We ran PBE on the (001) surface of Hf$_{3}$C$_{2}$N [I4/mmm] (20.6 Å thick film) and found that its work function is 3.29 eV.

We ran PBEsol on the (101) surface of CuAl2-type FeZr$_{2}$ (6.3 Å thick film) and found that its work function is 3.86 eV.

When an isolated sheet of VS$_{2}$ [P6$_{3}$/mmc] (4 layers thick) is calculated with LDA (remark: doubtful), the work function is 6.33 eV.

We ran PBEsol on the (110) surface of rock-salt ZrN (6.4 Å thick film) and found that its work function is 2.99 eV. As measured, ZrN (Fm-3m) has a work function of 3.9 eV.

We ran WC on the (10-10) surface of Mo$_{2}$Nb [P-3m1] (7.7 Å thick film) and found that its work function is 4.13 eV.

When the (101) surface of Bi$_{2}$Cu [I4/mcm] (4.4 Å thick film) is calculated with PBEsol, the work function is 3.82 eV.

We ran PBEsol on the (010) surface of Hf$_{2}$CN [Pmmn] (9.2 Å thick film) and found that its work function is 2.92 eV.

When $\mathrm{I_{S}}$ in a sheet of WSSe (1/12 substitution) is calculated with PBE (remark: doubtful), the work function is 3.51 eV.